First-principles data

LDA run on CTe2 (Ibam), started as C2/c (remark: doubtful: it includes the strain energy of another functional's geometry) finished: ΔE (vs. Ibam phase) = 5.180 meV/atom